First-principles data

1. orthorhombic scandium cobalt iridium boride (Sc2Co5IrB4) (Cmmm): GGA-PBEsol bulk modulus 247 GPa
2. Pt3In2Cu (P-3m1): OFR2 formation energy -0.2 eV/atom